Simulation summary

formula; symmetry; system; method; magnetic moment [μB/atom]
MnFeNi6; P4/mmm, No. 123; at 2 GPa; PBEsol; 1.20
EuLiP; P63/mmc, No. 194; -; PBEsol; 2.33
CoPt12Ni3; P4/mmm, No. 123; -; PBEsol; 0.36
NbCo4Pt; F-43m, No. 216; -; WC; 0.72